First-principles data

1. Cu<sub>2</sub>HgZrSe<sub>2</sub>Te<sub>2</sub> in #42: r2SCAN ΔH<sub>f</sub> -0.49 eV atom⁻¹
2. Al<sub>2</sub>BAs<sub>3</sub> in #156: PBEsol cell volume per atom 19.8 Å3/atom